compound	symmetry	system	functional	remark	isotropic ³³S hyperfine constant [MHz]	uniaxial hyperfine constant (A∥ − a)/2 of sulfur-33 [MHz]
diamond cubic Si	Fd-3m, #227	substitutional S impurity complexed with a substitutional Te impurity (S_{Si}–Te_{Si}), charge +1, spin 1/2, about Cs symmetry, nucleus: S with 3 Si at 2.29 to 2.31 Å, part of the defect, 2.31 Å from the atom with the most spin	r2SCAN on HSE06 geometries	probably depends on the cell's size; sensitive to the k-mesh; the isotropic part lacks core polarization	137	2.14
α-quartz SiO2	P3221	Ge on Si's site next to S on O's site, charge -1, spin 1/2, about C1 symmetry, nucleus: S with 1 Si at 2.03 Å and 1 Ge at 2.39 Å, part of the defect, 2.39 Å from the atom with the most spin	DD-PBE0 on HSE06 geometries	a lower, rearranged state exists; the isotropic part lacks core polarization	55.2	33.2
4H-SiC	-	S replacing C complexed with vanadium replacing Si, 4H polytype, charge +2, spin 1/2, on the quasi-cubic site of C and the quasi-cubic site of Si, about Cs symmetry, nucleus: S with 3 Si at 2.19 to 2.20 Å and 1 V at 2.38 Å, part of the defect, 2.38 Å from the atom with the most spin	HSE06 hybrid DFT	the isotropic part lacks core polarization	-9.37	-0.64